Simulation summary

formula & space group & case & theory & remark & result \\
\hline
bcc Mo & - & interstitial nitrogen (Nᵢ) diffusion, path: the lowest for long-range travel & RPBE & the same calculation in PBEsol missed its lab check & activation volume for migration (positive when the barrier increases with pressure) 1.6 Å³; biaxial strain sensitivity of the activation energy for migration, (110) plane, tension positive, signed minimum over orientations -49 meV/%; dE_m/dε for in-plane biaxial strain, (110) plane (ε > 0 in tension, max. over orientations) 12 meV/%; minimum strain derivative of the migration barrier over orientations, uniaxial stress along [100] (tensile strain positive) -40 meV/%; largest (most positive) strain coefficient of the migration energy among orientations, under uniaxial tension along [100] 41 meV/% \\
F-covered monoclinic HfO₂(1̄11), 18.3 F atoms/nm² & - & ligand transfer F* + SiCl4 → Cl* + SiFCl3, which hands Cl to a top Hf atom (originally bonded to 5 F and 3 O), in-plane supercell area: 1.31 nm2 & r2SCAN+rVV10 & other bonds change too; the product has a lower form; the starting site has a lower form; the surface is metastable, as it has a lower form & ΔE_ZPE for the reaction, from isolated reactants to isolated products 0.01 eV \\
TiSi₂ & Cmcm & off-center Pt on the Ti site & RPBE + defect scattering theory & not checked against measurements & isotropic average of the dilute-limit defect resistivity per at.% 120 μΩ cm per at.% \\
adlayer of dmap on Al/Ni-terminated NiAl(110) & - & 1.64 nm² cell, dmap: 1-dimethylamino-2-propoxide & rev-vdW-DF2 & - & WF at 0.6 per nm² 3.79 eV; q_Bader per adsorbate (average, 0.6 nm⁻²) -0.94 e; WF at 1.2 per nm² 3.12 eV; q_Bader per adsorbate (average, 1.2 nm⁻²) -0.93 e; WF at 1.8 per nm² 2.86 eV; q_Bader per adsorbate (average, 1.8 nm⁻²) -0.97 e \\
RhIn3 & P42/mnm & r2SCAN structure & r2SCAN + spin-orbit coupling & - & ρλ along the a axis at constant λ 48.3 ×10⁻¹⁶ Ω m²; ρ₀λ product along c (constant mean free path approximation) 33.1 ×10⁻¹⁶ Ω m²; resistivity times electron mean free path (same λ for all states, from the directional mean of the conductivity) 41.8 ×10⁻¹⁶ Ω m² \\
RuCp2 adsorbed on Si(100)-(2×1), with one Cl on each dimer atom & - & molecularly adsorbed at 0.85 per nm² & r2SCAN+rVV10 & not checked against measurements & E_ads (negative for stable adsorption) -0.55 eV \\
BN & P6₃mc & glide on (0001) with slip vector 1/3[11̄00], glide-set slip & DFT-r2SCAN & - & magnitude of the slip vector 1.469 Å \\
SiH₃N(CH₃)₂(ads) → SiH₂N(CH₃)₂(ads) + H(ads) on Si-terminated NiSi₂(111) & - & - & optB88-vdW//rev-vdW-DF2 & not checked against measurements & reaction energy with each species adsorbed separately -0.43 eV \\
dissociative electron ionisation of isolated Mo(CO)₄(PF₃) (products: Mo(CO)₃(PF₃), CO⁺, 2 e⁻) & - & - & ωB97M-V//ωB97X-D3(BJ) & not checked against measurements & 0 K thermochemical threshold energy 15.76 eV \\
the reactant complex of the gas-phase protolysis InF3 + N2H4 → In(NH2NH)F2 + HF & - & singlet & PW6B95-D3(BJ)//ωB97X-D3(BJ) & not checked against measurements & H(298 K) − ΣH(free reactants, 298 K) -140.0 kJ mol⁻¹ \\
protonolysis reaction RhF₆(g) + HI(g) → RhF₅I(g) + HF(g) & - & - & ωB97X-D3(BJ) & - & r(H–F) for the bond formed in the second product 0.93 Å; H-F Mayer BO (bond formed, product 2) 0.97 \\
one K atom on unsupported monolayer h-BN with one missing N atom & - & binding site reached from above the sheet & r2SCAN+rVV10 & this method missed its lab check & z coordinate relative to the sheet's mid-plane 2.64 Å \\
amorphous Si₃₆N₂₂C₂₈H₅₄ (SiCN:H, [H] = 39 at.%) & - & one NH3 molecule & transition-state theory on r2SCAN on r2SCAN+rVV10 geometries & not checked against measurements; the glass is a bond-switching model; may hold only below about 10^4 Pa; uncertain by an order of magnitude or more; a real film may be far more permeable; in some cells a lower path may be missing & log10 permeability in mol/(m s Pa) at 25 °C (dilute-gas limit, median of 5 cells) -24.2 \\
NH₂/NH-terminated amorphous Si₃N₄ (4.3 NH₂/nm², 4.3 NH/nm²) & - & bis(ethylcyclopentadienyl)ruthenium adsorbed on a full inhibitor layer of benzoic acid (bound by PhCOOH + NH2* → C7H5O2* + NH3; 4.3 per nm²), less one molecule per cell,, 1.16 nm² supercell, gas pressure 10 Pa & transition-state theory on HSE06-D3(BJ)//r2SCAN+rVV10 & not checked against measurements; one patch of a glass that a learned potential made; the slab has a lower form; with estimated vibrations & log10 of the fractional coverage of physisorbed or chemisorbed intact molecules in equilibrium with the gas at 250 °C, not counting reactions -7.1 \\
W(110)–monoclinic HfO₂(010)–W(110) junction with O added at an areal density of 5.6 nm⁻² & - & Hf atom (bonded to 7 O at 2.00 to 2.30 Å; bonded to the added O; 2.7 Å into the monoclinic HfO2(010) from the electrode's outer plane) at interstitial O (1.5 Å into the monoclinic HfO2(010) from the electrode's outer plane) in a stack & r2SCAN ΔSCF & atoms' shifts narrowly missed their lab check; one small model of the interface; without the defect, a final state screened by an electron from the metal, up to 1 eV under the poorly screened one; a final state screened by an electron from the metal, up to 1 eV under the poorly screened one; the frozen core made Hf's shifts 21% too large in test molecules & XPS binding-energy shift of Hf 4f from the same atom's defect-free value -0.01 eV \\
thermal atomic layer deposition of Ru on Ru(0001) using Ru(EtCp)2 and CH₃OH & - & doses: 10 Pa for 2 s then 100 Pa for 10 s, with 5 s purges & a mean-field microkinetic model on RPBE//rev-vdW-DF2 (worse than guessing on published processes) & this model missed its lab check; the model has no sink for the precursor's carbon, so any that stays limits growth; no growth of Ru; that may be false, as this functional puts deposition too far uphill & net growth per cycle of ruthenium at a deposition temperature of 100 °C 0.00 atoms/nm²; net growth per cycle of ruthenium at a deposition temperature of 200 °C 0.00 atoms/nm²; net growth per cycle of ruthenium at a deposition temperature of 300 °C 0.00 atoms/nm²; net growth per cycle of ruthenium at a deposition temperature of 400 °C 0.00 atoms/nm² \\
amorphous-phase InGaZnO₄ & - & reaction In-O + H2O → In-OH + H-O of one molecule with one In-O bond, site: one bond selected for low TS energy, length: 2.12 Å, attacked In neighbours: 6 O, leaving O neighbours: 1 Zn + 2 In, angles to the bond at O: 116°, 138° & PBE0-D3(BJ) on r2SCAN+rVV10 geometries & barely checked against measurements; a learned potential made the glass; other bonds change too; probably about 0.2 eV too low, to judge by coupled cluster on molecules; the search is unsure in glasses with a metal; the attacked bond doesn't fully break & energy of the activated complex relative to the free gas and the bare glass -0.08 eV \\
NiSi & Pnma & free-standing (100) nanofilm (thickness 3.07 nm), atomic layers: 48, termination: Si on Ni (both faces), unrelaxed first interlayer spacing: 0.87 Å, temperature: 300 K, current direction: [010] & PBEsol on rescaled r2SCAN geometries & not checked against measurements & ballistic electrical conductance per unit transverse length 20.0 G₀/nm; specific ballistic conductance G_b/A 0.505 ×10¹⁵ S/m²; Sharvin conductance per unit area relative to the bulk value 0.875; conductivity relative to bulk at the same constant relaxation time 0.621 \\
interstitial H near the a-HfO₂/a-InGa₃Zn₂O₈ interface & - & site in a-InGa₃Zn₂O₈ at 0.6 Å from interface no. 2, bound to 1 O in the +1 state and to 1 Ga plus 1 Hf in the -1 state & DFT-r2SCAN & one site in one model; a metastable level in HSE06; the glass itself may hold the carrier; the same calculation in HSE06 missed its lab check & 0/-1 CTL referenced to the VBM of amorphous InGa₃Zn₂O₈ 0.37 eV \\
GaN(0001) 2×2 (N adatoms, H-covered) & - & neutral C atom on N's site, 1.05 nm² simulation cell & r2SCAN+rVV10 & the polar slab has an unscreened field & mean distance from C in the second atomic layer to its bonded host neighbours 2.07 Å; mean length of the C atom's bonds to the host (in the fourth atomic layer) 1.98 Å; average bond length between a C atom in the sixth atomic layer and its host neighbors 1.97 Å \\
half-reaction [WO₂(OH)(H₂O)₃]⁺(aq) + H⁺(aq) + e⁻ → [WO(OH)₂(H₂O)₃]⁺(aq) & - & - & ωB97M-V/SMD//B3LYP-D4 with no outer waters & this method missed its lab check; the method's mean absolute error on like measurements is 0.49 V & standard reduction potential E° versus the standard hydrogen electrode -0.21 V \\
wz-ZnO:Li,Sc with 4.17% Li and 4.17% Sc as percentages of all cation sites & - & zero pressure, one Zn₄₄Li₂Sc₂O₄₈ SQS & r2SCAN+rVV10 & - & effective coordination number around Zn 4.0; mean bond length of zinc atoms 1.966 Å; effective coordination number around Li 4.0; mean bond length of lithium atoms 1.969 Å; effective coordination number around Sc 4.0; mean bond length of scandium atoms 1.987 Å \\
a-In–Ga–Zn–O with cation ratio In:Ga:Zn = 4:2:3 & - & Zn atom (bonded to 4 O; 2.67 Å from the defect) at an O vacancy holding one H (charge +1; as H on metal; the missing O was bonded to 2 In and 1 Ga; nearest metals Ga at 1.7 Å, In at 2.2 Å, In at 2.3 Å, Zn at 2.7 Å and Zn at 3.5 Å) & HSE06 on r2SCAN geometries & such values missed their lab check; a learned potential made the glass & ⁶⁷Zn quadrupole coupling constant (C_Q) 19.8 MHz \\
gaseous InCl2(NEtMe) & - & name: dichloro(ethylmethylamido)indium & ωB97M-V//ωB97X-D3(BJ) & the ion is at best metastable & positive-ion energy change on relaxing from the neutral's geometry -0.47 eV \\
SiO₂/Si(001) & - & Si dangling bond (backed by three Si, a model of the Pb1 centre) near the interface, 0.6 Å into the Si from interface 2, total charge 0, reaction: Si-H + HF → Si-F + H2 & HISS + transition-state theory with a kT/h prefactor & one path at one site in one model; the products have a lower arrangement; not checked against measurements & log10(k_reverse [s⁻¹]) at 125 °C, incl. ZPE -14.3; log10(k_reverse [s⁻¹]) at 400 °C, incl. ZPE -3.0 \\
an O vacancy with added 2 H near the interface of amorphous Al2O3 on amorphous InGaZn4O7 & - & 2.2 Å into the amorphous InGaZn4O7 from interface 1 & DFT-HSE06 & one site in one model; the glass itself may hold the carrier; the passivant doesn't stay bonded at the defect; includes a wider rearrangement of the stack; this method missed its lab check & +4/+2 CTL referenced to the VBM of amorphous InGaZn₄O₇ 1.75 eV \\
the gas-phase ion-pair formation e⁻ + AlCl2(NiPr2) → AlCl2⁻ + NiPr2⁺ (rearranged) + e⁻ & - & - & r2SCAN-D4//ωB97X-D3(BJ) & not checked against measurements & 0 K thermochemical threshold energy 6.78 eV \\
an isolated pair of neutral Na and Ge atoms & - & lowest electronic state found, positive if the Ge end is positive & scalar-relativistic r2SCAN & - & μ(R = 0.15 Å) 0.21 D; μ(R = 0.2 Å) -0.22 D; μ(R = 0.25 Å) -4.67 D; μ(R = 0.3 Å) -3.84 D; μ(R = 0.35 Å) -2.27 D; μ(R = 0.4 Å) -0.24 D \\
a-InGaO (In:Ga = 1:1) & - & In atom (bonded to 6 O; 3.23 Å from the defect) at an O vacancy holding one H (charge +1; as H on metal; the missing O was bonded to 1 In and 2 Ga; nearest metals Ga at 1.8 Å, In at 2.0 Å, Ga at 2.7 Å, Ga at 3.0 Å and In at 3.2 Å) & DFT-r2SCAN & not checked against measurements; a learned potential made the glass; without the cell's charged background, about 0.2 eV higher per unit of positive charge; with the core hole its sign may differ & initial-state indium 1s core-electron binding energy minus its mean value in the film without defects -0.10 eV; In 1s BE shift (initial state only, same atom, defective minus pristine) -0.01 eV \\
Ir(111), with a quarter layer of O in fcc hollows (2×2) & - & O atom (in C2F3O2; bonded to C, and to Ir of the surface; one of 2 alike) of reacted CF3COOH (split into C2F3O2 (on Ir) and H (on O)), coverage 0.98 per nm² & PBEsol ΔSCF on r2SCAN+rVV10 geometries & its lab check passed, but had no case like this; other products may be lower & O 1s XPS peak position on a Fermi-referenced binding-energy scale calibrated with one measured line 531.90 eV \\
quartz (SiO₂) & P3₂21 & point defect S_O & DD-RSH-CAM & the carriers may be the host's own; a charge may not be stable & maximum stable charge state, q_max 2 e \\
isolated neutral Al–Hg diatomic system & - & lowest-lying state found, measured from the free-atom dissociation limit & scalar-relativistic PBE0 & not checked against measurements & interatomic potential at 0.6 Å 852.9 eV; interatomic potential at 0.7 Å 509.8 eV; interatomic potential at 0.8 Å 319.9 eV; interatomic potential at 0.9 Å 204.7 eV; interatomic potential at 1 Å 130.1 eV; interatomic potential at 1.1 Å 83.55 eV \\